compound  space group  system  observed  theory  result
LuHfBO5  No. 15  -  -  r2SCAN  cell volume per atom 11.1 A^3/atom
Mn2Se2S  No. 166  -  -  r2SCAN  cell volume per atom 20.5 A^3/atom
CaNi2  No. 194  -  -  PBE  total magnetic moment per atom 0.00 μB/atom
BeSiAsP  No. 24  -  -  r2SCAN  cell volume per atom 17.8 A^3/atom
K2C2O5  No. 4  -  -  HSE06  calculated band gap 6.96 eV
K7Ba4Bi5  No. 82  -  -  r2SCAN  D_calc 4.13 g cm⁻³; E_compound − E_competing phases 31 meV atom⁻¹; E_coh 2.39 eV atom⁻¹
Mn2IrAu2  I4/mmm  -  -  r2SCAN  total magnetic moment per atom 0.00 μB/atom
UAsSe  No. 129  -  density = 9.831 g/cm³ (PbFCl type, X-ray diffraction)  r2SCAN  D_calc 9.37 g cm⁻³; E_compound − E_competing phases -77 meV atom⁻¹; E_coh 4.96 eV atom⁻¹; DOS at EF 0.54 per eV per atom
K2Ba(OH)2S·6H2O  No. 99  -  -  r²SCAN+rVV10  E_form -1.31 eV atom⁻¹
La2Ag2O2Br5  No. 12  -  -  r2SCAN  D_calc 5.67 g cm⁻³; E_compound − E_competing phases 26 meV atom⁻¹; E_coh 4.31 eV atom⁻¹
Eu2GaAl3  No. 166  -  -  r2SCAN  bulk modulus B 59 GPa
Zr2Ga  No. 140  -  -  PBE  D_calc 6.82 g cm⁻³; E_compound − E_competing phases -13 meV atom⁻¹; E_coh 5.48 eV atom⁻¹; DOS at EF 0.94 per eV per atom
Ra2CeO4  No. 139  -  -  r2SCAN  shear modulus 38 GPa; E 101 GPa
ReI2Cl2  Fdd2  -  -  r²SCAN+rVV10  D_calc 5.73 g cm⁻³; E_compound − E_competing phases 95 meV atom⁻¹; E_coh 3.12 eV atom⁻¹
Rb2PtBr2Cl4  No. 139  -  -  PBE  calculated Eg (direct) 1.60 eV
NaMn2O4  No. 6  -  -  r²SCAN+U  D_calc 4.69 g cm⁻³
NaMnSe2  No. 12  -  -  r2SCAN  cell volume per atom 21.6 A^3/atom
Ca2EuNbO6  No. 146  -  -  r2SCAN  total magnetic moment per atom 0.60 μB/atom
Sr2CdUO6  No. 14  -  -  HSE06  cell volume per atom 14.9 A^3/atom
MgHf2Hg3  No. 123  -  -  r2SCAN  total magnetic moment per atom 0.00 μB/atom
Na2ZnCo2O5  C2/m  compare: mixture  -  RPBE  V0 (RPBE) 10.14 A^3/atom; E_form (GGA-RPBE) -1.132 eV atom⁻¹
HfSeS2  Pm  -  -  HSE06+D3  cell volume per atom 20.5 A^3/atom
LaPt3  No. 166  -  -  PBE  total magnetic moment per atom 0.00 μB/atom
CrAsO4  No. 109  -  -  PBE0  calculated band gap 2.97 eV